Calculated properties

trigonal Ta₂N (No. 162), V_N–C complex, energetically preferred site on the N sublattice
functional: r²SCAN
remark: not checked against measurements; the lowest interstitial has a host atom off its site, which may take a high barrier to reach; in the undisturbed crystal it would dissolve less, bind to vacancies more strongly and perhaps move faster
log10 of the vacancies per host atom needed to trap half of the C (100 °C): -30.1
log10 of the vacancies per host atom needed to trap half of the C (400 °C): -16.6
log10 of the vacancies per host atom needed to trap half of the C (800 °C): -10.3

PtAl2 (Fm-3m), C trapped at a vacancy of Al
functional: r²SCAN
remark: not checked against measurements; the lowest interstitial has a host atom off its site, which may take a high barrier to reach; in the undisturbed crystal it would dissolve less, bind to vacancies more strongly and perhaps move faster
log10 of the vacancies per host atom needed to trap half of the C (100 °C): -7.4
log10 of the vacancies per host atom needed to trap half of the C (400 °C): -3.9
log10 of the vacancies per host atom needed to trap half of the C (800 °C): -2.3